Calculated properties

Formula	Method	Remark	Result
a single Si adatom on Si(100)-(2×1), with one Cl on each dimer atom	HSE06//r²SCAN+rVV10	the same calculation in r2SCAN+rVV10 missed its lab check on barriers; the adatom is metastable, as it's lower once it enters or rearranges the surface; it may sink or react before it hops	hopping diffusion barrier in the easiest direction 0.538 eV
single Y adatom on a WSe2 monolayer	HSE06//r²SCAN+rVV10	the same calculation in r2SCAN+rVV10 missed its lab check on barriers	hopping diffusion barrier in the easiest direction 0.534 eV
lone F adatom on an octahedrally coordinated (1T) PtS2 monolayer	r²SCAN+rVV10	this method missed its lab check on barriers	hopping diffusion barrier in the easiest direction 0.655 eV
individual Ge atom on the (100) surface of Ir	r²SCAN+rVV10	this method missed its lab check on barriers	hopping diffusion barrier in the easiest direction 0.937 eV; barrier for exchange with a surface atom 1.483 eV
single H adatom on uncoated TaC(100)	r²SCAN+rVV10	this method missed its lab check on barriers	hopping diffusion barrier in the easiest direction 0.783 eV
adsorbed Sb monomer on the clean (001) surface of beta-Mo2N	rev-vdW-DF2	the same calculation in r2SCAN+rVV10 missed its lab check on barriers	hopping diffusion barrier in the easiest direction 1.689 eV
a single In adatom on bare RuAl(110)	RPBE	the same calculation in r2SCAN+rVV10 missed its lab check on barriers	hopping diffusion barrier in the easiest direction 0.229 eV; hopping diffusion barrier in the second easiest direction 0.544 eV
isolated Ru adatom on strained Au(111) (in-plane ε_xx = ε_yy = −3%)	r²SCAN+rVV10	not checked against measurements	hopping diffusion barrier in the easiest direction 0.106 eV